Crystal  Case  Method  Remark  Result
Zr at a Σ = 13 (431)[-111] symmetric tilt GB in body-centred cubic Mo  areal solute density 1/1.01 nm⁻²  RPBE  only its sign in r2SCAN was checked against measurements  Rice-Wang change in the work of separation per solute atom (negative if embrittling) (solute left where the cleavage finds it) -0.05 eV
antipolar orthorhombic Pbca Hf0.5Zr0.5O2 with a barium cation fraction of 6.25% and a compensating oxygen-vacancy concentration of 3.12% of O sites  Hf15Zr15Ba2O62 SQS supercell, one configuration, matched to the polar phase's (111) plane at -2% biaxial strain, own lowest-energy orientation  DFT-LDA  not checked against measurements  energy relative to the polar Pca21 film -35.8 meV per formula unit
GaN(0001), with NH2 on three in four of the top Ga atoms and NH3 on the rest, after adsorbing 1.9 HF per nm²  1.05 nm² cell  HSE06//r2SCAN+rVV10  the polar slab has an unscreened field  highest occupied level of the slab's upper half (relative to vacuum) -5.57 eV; lowest unoccupied level of the slab's upper half (relative to vacuum) -1.34 eV
Al(N(CH3)3) adsorbed on Al-terminated D023-ZrAl3(110)  -  rev-vdW-DF2  -  shortest bond from adsorbate Al to surface Al 2.54 Å; Al-N bond length within the adsorbate 2.13 Å; C-N bond length within the adsorbate 1.48 Å
Pt self-adatom on Pt(111) in the presence of 0.25 ML I  -  r2SCAN+rVV10  not checked against measurements; the adatom is metastable, as it's lower once it enters or rearranges the surface; it may sink or react before it hops; the slab's magnetism may be an artefact; the added element's arrangement is assumed  hopping diffusion barrier in the easiest direction 0.522 eV
substitutionally Sb-doped MgZnO2 (Pmc21, 6.25% of Zn sites, 1.3×10²¹ cm⁻³)  chemically ordered alloy, supercell of neutral dopants, lattice constants from undoped r2SCAN, m dopant site, SOC not included  r2SCAN meta-GGA  the same calculation in HSE06 missed its lab check; another form is close in energy, and other methods may prefer it  optical effective mass along a (undoped host with as many electrons in rigid bands) 0.496 m_e; optical effective mass along b (undoped host with as many electrons in rigid bands) 0.516 m_e; optical effective mass along c (undoped host with as many electrons in rigid bands) 0.505 m_e
diffusion of the pair of substitutional P and a vacancy on Ru sites along the Σ9 (221)[1-10] symmetric tilt grain boundary in CsCl-type RuAl  -  RPBE  not checked against measurements; the defect's lowest form includes an antisite, and might come apart  segregation energy from the same defect in bulk RuAl (negative if bound) -2.49 eV
beta-Si3N4 (0001) (clean surface)  surface N atom (bonded to 2 Si, and to Ta of the adsorbate; 0.1 Å below the adsorbate-free surface's top heavy atom) beside reacted Ta(NMe2)5 (split into C8H23N4Ta (on N and Si), H (on N) and C2H6N (on Si)), at a coverage of 0.67/nm²  r2SCAN on r2SCAN+rVV10 geometries  the surface is metastable, as it has a lower form; other products may be lower  Bader charge of N (ground state) -2.15 e; Bader charge of N (with the core hole, counting its charge) -1.64 e